| Crystal | Symmetry | Functional | Result |
|---|---|---|---|
| Rb2BePo2 | Ibam | r2SCAN+rVV10 | Vzz(Rb) -2.15 ×10²¹ V/m²; EFG asymmetry parameter η at the Rb site 0.91; magnitude of e²qQ/h at the Rb site 6.94 MHz; highest-frequency Rb NQR line 3.92 MHz; Vzz(Be) 0.036 ×10²¹ V/m²; EFG asymmetry parameter η at the Be site 0.02 |
| SrCaTi2O6 (strontium calcium titanium oxide) | No. 63 | DFT-r2SCAN | Vzz(Sr) 1.63 ×10²¹ V/m²; EFG asymmetry parameter η at the Sr site 0.40; magnitude of e²qQ/h at the Sr site 12.0 MHz; highest-frequency Sr NQR line 1.98 MHz; Vzz(Ca) -3.10 ×10²¹ V/m²; EFG asymmetry parameter η at the Ca site 0.56 |
| Ga4SiSe7 | No. 7 | r2SCAN+rVV10 | Vzz(Si) -4.01 ×10²¹ V/m²; EFG asymmetry parameter η at the Si site 0.30 |
| Mg-Ir-Pd compound Mg2IrPd | No. 123 | DFT-r2SCAN | Vzz(Mg) 0.25 ×10²¹ V/m²; EFG asymmetry parameter η at the Mg site 0.00; magnitude of e²qQ/h at the Mg site 1.21 MHz; highest-frequency Mg NQR line 0.363 MHz; Vzz(Pd) -4.01 ×10²¹ V/m²; EFG asymmetry parameter η at the Pd site 0.00 |
| CoZnSn | Cmcm | DFT-r2SCAN | Vzz(Co) -2.36 ×10²¹ V/m²; EFG asymmetry parameter η at the Co site 0.71; magnitude of e²qQ/h at the Co site 24.0 MHz; highest-frequency Co NQR line 4.87 MHz; Vzz(Zn) 8.85 ×10²¹ V/m²; EFG asymmetry parameter η at the Zn site 0.33 |
| Y-Mn-Sn compound Y3Mn2Sn7 | No. 65 | DFT-r2SCAN | Vzz(Mn) 1.71 ×10²¹ V/m²; EFG asymmetry parameter η at the Mn site 0.39; magnitude of e²qQ/h at the Mn site 13.6 MHz; highest-frequency Mn NQR line 3.98 MHz |
| CsNpCuPo3 | No. 63 | r2SCAN+rVV10 | Vzz(Cs) 3.56 ×10²¹ V/m²; EFG asymmetry parameter η at the Cs site 0.60; magnitude of e²qQ/h at the Cs site 0.295 MHz; highest-frequency Cs NQR line 0.061 MHz; Vzz(Cu) 0.52 ×10²¹ V/m²; EFG asymmetry parameter η at the Cu site 0.18 |
| La4AgGaO (lanthanum silver gallium oxide) | No. 63 | DFT-r2SCAN | Vzz(O) 3.52 ×10²¹ V/m²; EFG asymmetry parameter η at the O site 0.00; magnitude of e²qQ/h at the O site 2.18 MHz; highest-frequency O NQR line 0.654 MHz |
| TlUO3F | No. 11 | DFT-r2SCAN | Vzz(Tl) -2.62 ×10²¹ V/m²; EFG asymmetry parameter η at the Tl site 0.40; Vzz(U) 53.1 ×10²¹ V/m²; EFG asymmetry parameter η at the U site 0.03; Vzz(F) -3.19 ×10²¹ V/m²; EFG asymmetry parameter η at the F site 0.94 |
| C28H24N2O4S4 | No. 2 | r2SCAN+rVV10 | Vzz(N) -7.55 ×10²¹ V/m²; EFG asymmetry parameter η at the N site 0.05; magnitude of e²qQ/h at the N site 3.73 MHz; highest-frequency N NQR line 2.85 MHz |
| PaSbH2 | No. 166 | DFT-r2SCAN | Vzz(Sb) -0.38 ×10²¹ V/m²; EFG asymmetry parameter η at the Sb site 0.00; magnitude of e²qQ/h at the Sb site 5.00 MHz; highest-frequency Sb NQR line 1.50 MHz; Vzz(H) -0.57 ×10²¹ V/m²; EFG asymmetry parameter η at the H site 0.00 |
| Te2Se | No. 58 | r2SCAN+rVV10 | Vzz(Te) 41.0 ×10²¹ V/m²; EFG asymmetry parameter η at the Te site 0.09; Vzz(Se) -62.4 ×10²¹ V/m²; EFG asymmetry parameter η at the Se site 0.07 |